Simulation summary

[HISS] F_O in low-density a-InGaZnO₄ (5.53 g/cm³), at an O site originally bonded to Ga at 1.87 Å, In at 2.11 Å, In at 2.24 Å, In at 2.42 Å (remark: a learned potential made the glass; not checked against measurements; one site in one model; includes a lasting rearrangement of the glass): reaction energy of filling the O vacancy (negative if favourable) (from ½F2, charge 0 when empty and +1 when filled, Fermi level at the conduction band minimum) = -4.44 eV, reaction energy of filling the O vacancy (negative if favourable) (from ½F2, charge +2 when empty and +1 when filled, Fermi level at the conduction band minimum) = -5.42 eV